Simulation summary

gas-phase reaction Hf(NEtMe)4 + HF → HfF(NEtMe)3 + HNEtMe by transition-state theory on ωB97M-V//PBE0-D3(BJ) (remark: not checked against measurements; the reactants first form a complex; a lower saddle may have been missed; the barrier from the reactants' complex may be much higher) -> log10 of the rate per molecule in s⁻¹ under 100 Pa of the co-reactant (300 °C) 6.2, log10 of the rate per molecule in s⁻¹ under 100 Pa of the co-reactant (400 °C) 5.6
the gas-phase reaction TaEt5 + H2S → TaEt4(SH) + C2H6 by transition-state theory on ωB97M(2)//PBE0-D3(BJ) (remark: not checked against measurements; the barrier from the reactants' complex may be much higher) -> log10 of the rate per molecule in s⁻¹ under 100 Pa of the co-reactant (200 °C) -1.5, log10 of the rate per molecule in s⁻¹ under 100 Pa of the co-reactant (300 °C) -1.0, log10 of the rate per molecule in s⁻¹ under 100 Pa of the co-reactant (400 °C) -0.6
gas-phase reaction Ge(acac)2 + H2O → Ge(OH)(acac) + Hacac, acac: acetylacetonato by transition-state theory on ωB97M(2)//ωB97M-V (remark: not checked against measurements; the barrier from the reactants' complex may be much higher) -> log10 of the rate per molecule in s⁻¹ under 100 Pa of the co-reactant (200 °C) -1.9, log10 of the rate per molecule in s⁻¹ under 100 Pa of the co-reactant (300 °C) -1.1, log10 of the rate per molecule in s⁻¹ under 100 Pa of the co-reactant (400 °C) -0.5
gas-phase reaction Ir(Me-amd)(C2H4)2 + NH3 → Ir(NH2)(C2H4)2 + HMe-amd, Me-amd: N,N'-dimethylacetamidinato by transition-state theory on r²SCAN-D4//PBE0-D3(BJ) (remark: not checked against measurements; the saddle lies below the separated products; the reactants first form a complex; the barrier from the reactants' complex may be much higher) -> log10 of the rate per molecule in s⁻¹ under 100 Pa of the co-reactant (200 °C) -6.0, log10 of the rate per molecule in s⁻¹ under 100 Pa of the co-reactant (300 °C) -3.4, log10 of the rate per molecule in s⁻¹ under 100 Pa of the co-reactant (400 °C) -1.5
gas-phase reaction SiMe2(NMe2)2 + H2O → SiMe(NMe2)2(OH) + CH4 by transition-state theory on r²SCAN-D4//PBE0-D3(BJ) (remark: not checked against measurements; the barrier from the reactants' complex may be much higher) -> log10 of the rate per molecule in s⁻¹ under 100 Pa of the co-reactant (200 °C) -17.7, log10 of the rate per molecule in s⁻¹ under 100 Pa of the co-reactant (300 °C) -14.3, log10 of the rate per molecule in s⁻¹ under 100 Pa of the co-reactant (400 °C) -11.9
gas-phase reaction MoO2F2 + H2 → MoO2HF + HF by transition-state theory on r²SCAN-D4//PBE0-D3(BJ) (remark: not checked against measurements) -> log10 of the rate per molecule in s⁻¹ under 100 Pa of the co-reactant (200 °C) -12.9, log10 of the rate per molecule in s⁻¹ under 100 Pa of the co-reactant (300 °C) -9.9, log10 of the rate per molecule in s⁻¹ under 100 Pa of the co-reactant (400 °C) -7.9
gas-phase reaction V(NEtMe)4 + NH3 → V(NH2)(NEtMe)3 + HNEtMe by transition-state theory on ωB97M(2)//PBE0-D3(BJ) (remark: not checked against measurements; the barrier from the reactants' complex may be much higher) -> log10 of the rate per molecule in s⁻¹ under 100 Pa of the co-reactant (200 °C) -6.2, log10 of the rate per molecule in s⁻¹ under 100 Pa of the co-reactant (300 °C) -4.9, log10 of the rate per molecule in s⁻¹ under 100 Pa of the co-reactant (400 °C) -3.9
the gas-phase reaction GaH3 + HF → GaH2F + H2 by transition-state theory on PBE0-D3(BJ) (remark: not checked against measurements; the barrier from the reactants' complex may be much higher) -> log10 of the rate per molecule in s⁻¹ under 100 Pa of the co-reactant (200 °C) 2.5, log10 of the rate per molecule in s⁻¹ under 100 Pa of the co-reactant (300 °C) 2.7, log10 of the rate per molecule in s⁻¹ under 100 Pa of the co-reactant (400 °C) 2.9
gas-phase reaction Ni(EtCp)2 + NH3 → Ni(EtCp)(NH2) + EtCpH by transition-state theory on ωB97M-V//PBE0-D3(BJ) (remark: not checked against measurements; the barrier from the reactants' complex may be much higher) -> log10 of the rate per molecule in s⁻¹ under 100 Pa of the co-reactant (200 °C) -12.1, log10 of the rate per molecule in s⁻¹ under 100 Pa of the co-reactant (300 °C) -9.6, log10 of the rate per molecule in s⁻¹ under 100 Pa of the co-reactant (400 °C) -7.8
gas-phase reaction Ta(OtBu)5 + H2O → Ta(OH)(OtBu)4 + tBuOH by transition-state theory on ωB97M-V//PBE0-D3(BJ) (remark: not checked against measurements; the saddle lies below the separated products; the reactants first form a complex; the barrier from the reactants' complex may be much higher) -> log10 of the rate per molecule in s⁻¹ under 100 Pa of the co-reactant (200 °C) 3.8, log10 of the rate per molecule in s⁻¹ under 100 Pa of the co-reactant (300 °C) 3.4, log10 of the rate per molecule in s⁻¹ under 100 Pa of the co-reactant (400 °C) 3.2
gas-phase reaction Te(NEtMe)2 + H2O → Te(NEtMe)(OH) + HNEtMe by transition-state theory on CCSD(T)//PBE0-D3(BJ) (remark: not checked against measurements; the barrier from the reactants' complex may be much higher) -> log10 of the rate per molecule in s⁻¹ under 100 Pa of the co-reactant (200 °C) -2.0, log10 of the rate per molecule in s⁻¹ under 100 Pa of the co-reactant (300 °C) -1.2, log10 of the rate per molecule in s⁻¹ under 100 Pa of the co-reactant (400 °C) -0.7
gas-phase reaction Al(NEtMe)3 + H2S → Al(NEtMe)2(SH) + HNEtMe by transition-state theory on ωB97M-V//PBE0-D3(BJ) (remark: not checked against measurements; the reactants first form a complex; the barrier from the reactants' complex may be much higher) -> log10 of the rate per molecule in s⁻¹ under 100 Pa of the co-reactant (200 °C) 3.0, log10 of the rate per molecule in s⁻¹ under 100 Pa of the co-reactant (300 °C) 2.8, log10 of the rate per molecule in s⁻¹ under 100 Pa of the co-reactant (400 °C) 2.7
gas-phase reaction PdCp(allyl) + HF → Pd(allyl)F + CpH by transition-state theory on PBE0-D3(BJ) (remark: not checked against measurements; the saddle lies below the separated products; the barrier from the reactants' complex may be much higher) -> log10 of the rate per molecule in s⁻¹ under 100 Pa of the co-reactant (200 °C) -2.8, log10 of the rate per molecule in s⁻¹ under 100 Pa of the co-reactant (300 °C) -0.8, log10 of the rate per molecule in s⁻¹ under 100 Pa of the co-reactant (400 °C) 0.2
gas-phase reaction ScCp3 + HF → ScCp2F + CpH by transition-state theory on ωB97M-V//PBE0-D3(BJ) (remark: not checked against measurements; the reactants first form a complex; the barrier from the reactants' complex may be much higher; at the collision or kT/h limit) -> log10 of the rate per molecule in s⁻¹ under 100 Pa of the co-reactant (400 °C) 6.9
gas-phase reaction MoCl5 + SiH4 → MoHCl4 + SiH3Cl by transition-state theory on PBE0-D3(BJ) (remark: not checked against measurements) -> log10 of the rate per molecule in s⁻¹ under 100 Pa of the co-reactant (200 °C) -2.5, log10 of the rate per molecule in s⁻¹ under 100 Pa of the co-reactant (300 °C) -1.6, log10 of the rate per molecule in s⁻¹ under 100 Pa of the co-reactant (400 °C) -0.9
gas-phase reaction AlCl3 + H2O → AlCl2(OH) + HCl by transition-state theory on PBE0-D3(BJ)//ωB97M-V (remark: not checked against measurements; the saddle lies below the separated products; the reactants first form a complex; the barrier from the reactants' complex may be much higher) -> log10 of the rate per molecule in s⁻¹ under 100 Pa of the co-reactant (200 °C) 5.1, log10 of the rate per molecule in s⁻¹ under 100 Pa of the co-reactant (300 °C) 5.2, log10 of the rate per molecule in s⁻¹ under 100 Pa of the co-reactant (400 °C) 4.9